Calculated properties

cubic diamond (C), substitutional Zn by HSE06 => Zn–C nearest-neighbour bond length for charge +1 1.82 Å, displacement of Zn from the lattice site in charge state +1 0.00 Å, Zn–C nearest-neighbour bond length for charge 0 1.78 Å, displacement of Zn from the lattice site in charge state 0 0.05 Å, Zn–C nearest-neighbour bond length for charge -1 1.78 Å, displacement of Zn from the lattice site in charge state -1 0.04 Å